Within G0W0 from r2SCAN (with r2SCAN's spin-orbit coupling added), defect chalcopyrite cadmium aluminum selenide [I-4, no. 82] is found to have a theoretical least direct gap by G0W0 with spin-orbit coupling of 3.58 eV and a theoretical excess of the least direct gap over the band gap by G0W0 with spin-orbit coupling of 0.00 eV.
Within G0W0 from r2SCAN (with r2SCAN's spin-orbit coupling added), RbTlGeS3 [C2/m, no. 12] is found to have a theoretical least direct gap by G0W0 with spin-orbit coupling of 3.61 eV and a theoretical excess of the least direct gap over the band gap by G0W0 with spin-orbit coupling of 0.38 eV.
Within G0W0 from r2SCAN (with r2SCAN's spin-orbit coupling added), KLiTe [P4/nmm, no. 129] is found to have a theoretical least direct gap by G0W0 with spin-orbit coupling of 4.04 eV and a theoretical excess of the least direct gap over the band gap by G0W0 with spin-orbit coupling of 0.00 eV.
8H-silicon carbide was studied in G0W0 from r2SCAN, where its theoretical least direct gap by G0W0 with spin-orbit coupling equals 4.21 eV and its theoretical excess of the least direct gap over the band gap by G0W0 with spin-orbit coupling equals 1.19 eV.
gasparite-(La) (lanthanum arsenate) was studied in G0W0 from r2SCAN (with r2SCAN's spin-orbit coupling added), where its theoretical least direct gap by G0W0 with spin-orbit coupling equals 7.44 eV and its theoretical excess of the least direct gap over the band gap by G0W0 with spin-orbit coupling equals 0.12 eV.
Within G0W0 from r2SCAN, CaO [F-43m] is found to have a theoretical least direct gap by G0W0 with spin-orbit coupling of 5.93 eV and a theoretical excess of the least direct gap over the band gap by G0W0 with spin-orbit coupling of 0.54 eV.
KNbO(P2O7) [P21/c] was studied in G0W0 from r2SCAN (with r2SCAN's spin-orbit coupling added), where its theoretical least direct gap by G0W0 with spin-orbit coupling equals 6.63 eV and its theoretical excess of the least direct gap over the band gap by G0W0 with spin-orbit coupling equals 0.04 eV.
Within G0W0 from r2SCAN (with r2SCAN's spin-orbit coupling added), magnesium scandium selenide spinel is found to have a theoretical least direct gap by G0W0 with spin-orbit coupling of 2.57 eV and a theoretical excess of the least direct gap over the band gap by G0W0 with spin-orbit coupling of 0.00 eV.
Within G0W0 from r2SCAN (with r2SCAN's spin-orbit coupling added), BiTa3O9 [P21/m] is found to have a theoretical least direct gap by G0W0 with spin-orbit coupling of 4.42 eV and a theoretical excess of the least direct gap over the band gap by G0W0 with spin-orbit coupling of 0.00 eV.
Within G0W0 from r2SCAN (with r2SCAN's spin-orbit coupling added), Mg2AsN3 [Cmc21, no. 36] is found to have a theoretical least direct gap by G0W0 with spin-orbit coupling of 4.76 eV and a theoretical excess of the least direct gap over the band gap by G0W0 with spin-orbit coupling of 0.10 eV.
ordered Hg0.5Zn0.5Se0.5S0.5 [R3m, no. 160] was studied in G0W0 from r2SCAN (with r2SCAN's spin-orbit coupling added), where its theoretical least direct gap by G0W0 with spin-orbit coupling equals 0.55 eV and its theoretical excess of the least direct gap over the band gap by G0W0 with spin-orbit coupling equals 0.00 eV.
Within G0W0 from r2SCAN (with r2SCAN's spin-orbit coupling added), Ba3Ti3O6(BO3)2 [P31m] is found to have a theoretical least direct gap by G0W0 with spin-orbit coupling of 5.18 eV and a theoretical excess of the least direct gap over the band gap by G0W0 with spin-orbit coupling of 0.52 eV.